Simulation summary

pristine CoSi2(111) terminated by a complete Si–Co–Si triple layer, C atom (in C4H10Ga; bonded to 2 H, C and Ga; one of 2 alike) of reacted GaEt3 (split into C4H10Ga (on Co and Si) and C2H5 (on Si)), coverage 0.91 × 10¹⁴ cm⁻² / r2SCAN ΔSCF on r2SCAN+rVV10 geometries (remark: its lab check passed, but had no case like this; other products may be lower) / C 1s binding energy (referenced to the Fermi level, calibrated to one measured line): 282.87 eV
p(2×2) asymmetric-dimer reconstruction of clean Si(100), C atom (in C4H10Ga; bonded to 2 H, C and Ga; one of 2 alike) of reacted GaEt3 (split into C4H10Ga (on Si) and C2H5 (on Si)), coverage 0.85 × 10¹⁴ cm⁻² / PBEsol ΔSCF on r2SCAN+rVV10 geometries (remark: its lab check passed, but had no case like this; other products may be lower) / binding energy Eb of the carbon 1s level with respect to the vacuum level of the surface without adsorbates (calibrated to one measured line): 288.81 eV
bare Ru(0001) surface, C atom (in C2H6N; bonded to 3 H and N; one of 2 alike) of reacted W(NtBu)2(NMe2)2 (split into C10H24N3W (on Ru) and C2H6N (on Ru)), coverage 0.63 × 10¹⁴ cm⁻² / RPBE ΔSCF on r2SCAN+rVV10 geometries (remark: its lab check passed, but had no case like this; other products may be lower) / C 1s binding energy (referenced to the Fermi level, calibrated to one measured line): 285.00 eV
O(2×1)/Mo(110) with threefold-hollow adsorption at θ_O = 0.5, C atom (bonded to 3 H and C; 2.5 Å above the adsorbate-free surface's top heavy atom) of intact adsorbed acetylacetone (enol), coverage 0.89 × 10¹⁴ cm⁻² / RPBE ΔSCF on r2SCAN+rVV10 geometries (remark: its lab check passed, but had no case like this; at best metastable, as a reacted form is lower) / C 1s binding energy (referenced to the Fermi level, calibrated to one measured line): 284.93 eV
α-cristobalite SiO2(101) with 4.9 single silanols per nm², C atom (in C16H41HfN4; bonded to 3 H and C; 2.5 Å above the adsorbate-free surface's top heavy atom) of reacted Hf(NEt2)4 (turned into C16H41HfN4 (with H from the slab, on O)), coverage 0.61 per nm² / PBEsol ΔSCF on r2SCAN+rVV10 geometries (remark: its lab check passed, but had no case like this; other products may be lower) / binding energy Eb of the carbon 1s level with respect to the vacuum level of the surface without adsorbates (calibrated to one measured line): 290.55 eV
bare Rh(111), C atom (bonded to 2 H and 2 C; C-C 1.51 to 1.52 Å) of intact adsorbed BuSH, coverage 1.01 per nm² / RPBE ΔSCF on r2SCAN+rVV10 geometries (remark: its lab check passed, but had no case like this; at best metastable, as a reacted form is lower) / C 1s binding energy (referenced to the Fermi level, calibrated to one measured line): 284.72 eV
adsorbate-free β-Si3N4(0001), C atom (bonded to 3 H and Al, and to Si of the surface) of intact adsorbed AlMe2Cl, coverage 0.67 × 10¹⁴ cm⁻² / r2SCAN ΔSCF on r2SCAN+rVV10 geometries (remark: its lab check passed, but had no case like this; the surface is metastable, as it has a lower form; at best metastable, as a reacted form is lower) / binding energy Eb of the carbon 1s level with respect to the vacuum level of the surface without adsorbates (calibrated to one measured line): 291.16 eV
hydroxylated monoclinic HfO2(-111) surface (2.3 terminal OH/nm², 2.3 bridging OH/nm²), C atom (in C6H16HfN2; bonded to 3 H and C; C-C 1.52 Å) of the adsorbed product of the step O-H* + O-Hf(NEtMe)3* → (O)2Hf(NEtMe)2* + HNEtMe (earlier: Hf(NEtMe)4 binds at O-H and loses NEtMe as HNEtMe), coverage 0.76 × 10¹⁴ cm⁻² / HSE06 ΔSCF on r2SCAN+rVV10 geometries (remark: its lab check passed, but had no case like this; the product may have lower forms) / binding energy Eb of the carbon 1s level with respect to the vacuum level of the surface without adsorbates (calibrated to one measured line): 290.00 eV
bare Ir(111) surface, C atom (bonded to 3 H and C) of intact adsorbed acetic acid, coverage 0.98 × 10¹⁴ cm⁻² / PBEsol ΔSCF on r2SCAN+rVV10 geometries (remark: the hole is probably overscreened in this small cell; a charge-transfer final state, so the main line may lie higher) / C 1s binding energy (referenced to the Fermi level, calibrated to one measured line): 285.61 eV
bare NiSi(010), in the setting Pnma, whose b is the shortest axis, C atom (bonded to 3 H and Ga, and to Ni of the surface) of intact adsorbed GaMe3, coverage 0.89 per nm² / RPBE ΔSCF on r2SCAN+rVV10 geometries (remark: its lab check passed, but had no case like this; the thin slab distorts; the surface is metastable, as it has a lower form; at best metastable, as a reacted form is lower) / C 1s binding energy (referenced to the Fermi level, calibrated to one measured line): 283.44 eV
bare (0001) surface of α-Al2O3, C atom (in C5H7O2; bonded to H and 2 C) of reacted acetylacetone (enol) (split into C5H7O2 (on Al) and H (on O)), coverage 0.73 × 10¹⁴ cm⁻² / r2SCAN ΔSCF on r2SCAN+rVV10 geometries (remark: other products may be lower) / binding energy Eb of the carbon 1s level with respect to the vacuum level of the surface without adsorbates (calibrated to one measured line): 289.82 eV
bare Cu(111), C atom (in C8H8O2Ru; bonded to H, 2 C and Ru; one of 4 alike) of reacted tricarbonyl(1,3-cyclohexadiene)ruthenium (split into C8H8O2Ru (on Cu) and CO (on Cu)), coverage 1.14 per nm² / RPBE ΔSCF on r2SCAN+rVV10 geometries (remark: its lab check passed, but had no case like this; other products may be lower) / C 1s binding energy (referenced to the Fermi level, calibrated to one measured line): 283.94 eV
clean amorphous InGaZnO4, C atom (bonded to 2 H, C and Ga; one of 2 alike) of intact adsorbed GaEt3, coverage 0.86 × 10¹⁴ cm⁻² / r2SCAN ΔSCF on r2SCAN+rVV10 geometries (remark: its lab check passed, but had no case like this; one small patch, and a learned potential made the glass; partly dissociated, with a bond stretched by over 18%; at best metastable, as a reacted form is lower) / binding energy Eb of the carbon 1s level with respect to the vacuum level of the surface without adsorbates (calibrated to one measured line): 289.59 eV